First-principles data

We ran PBEsol on a (010) film of Pt5Ni (about 12 Å thick) and found that its WF is 5.72 eV.
When the (101) face of Ga3NbTi4 (#140) (d_slab = 11.2 Å) is calculated with HSE06 (remark: doubtful), the WF is 3.99 eV.
When the (10-10) face of RhHfGe (#189) (d_slab = 11.3 Å) is calculated with r2SCAN, the WF is 3.98 eV.
We ran PBEsol on the (10-10) face of AlZnPd4Zr2 (#164) (d_slab = 7.4 Å) and found that its WF is 3.97 eV.